First-principles data

Formula	Space group	Case	Method	Result
polar orthorhombic hafnium oxide	Pca2_1, orthorhombic	complex formed by a vacant O site and a Sc atom occupying a Hf lattice site	PBE0	metastable ε(-1/-2) − E_v 5.99 eV; metastable ε(-2/-3) − E_v 5.92 eV
monoclinic zirconia	-	complex formed by a Nb atom occupying a Zr lattice site and a N atom occupying an O lattice site	hybrid DFT (HSE06)	metastable ε(+1/0) − E_v 1.23 eV; metastable E_c − ε(+1/0) 3.98 eV